Calculated properties

Crystal  Space group  Theory  E_mix (ref. Cs2LiLaCl6 and K2LiLaCl6, both Fm-3m) [meV per atom]
CsKLiLaCl6  I-4m2  PET-OMat-S (machine-learned potential)  1.322